Computed values

baddeleyite-type HfO2, Bi_Hf defect, charge -1, atom: Bi with 7 O at 2.17 to 2.49 Å, part of the defect
functional: PBEsol ΔSCF on r2SCAN geometries
remark: such values missed their lab check, which had only other elements; the frozen core may make Bi's shifts too large; less sure, as charge may have moved towards the hole
Bi 4f core-level shift with respect to Bi_Hf in the +1 charge state: -1.37 eV

diamond cubic Si in Fd-3m, Si_i-Bi_Si complex, charge -1, atom: Bi with 7 Si at 2.52 to 3.24 Å, part of the defect
functional: r2SCAN ΔSCF
remark: such values missed their lab check, which had only other elements; one k-point can split like atoms by about 0.3 eV; the frozen core may make Bi's shifts too large
Bi 4f core-level shift with respect to Bi_Si in the +1 charge state: -1.80 eV
Bi 4f BE shift due to initial-state effects, relative to the Bi-on-Si defect at q = +1: -1.42 eV
final-state screening term in ΔE_B(Bi 4f) relative to Bi_Si(q = +1): -0.38 eV

beta-Si3N4, Bi_Si defect, charge +1, atom: Bi with 4 N at 2.02 to 2.04 Å, part of the defect
functional: PBEsol ΔSCF on r2SCAN geometries
remark: such values missed their lab check, which had only other elements; the frozen core may make Bi's shifts too large; less sure, as charge may have moved towards the hole
Bi 4f core-level shift with respect to Bi_Si in the -1 charge state: 1.94 eV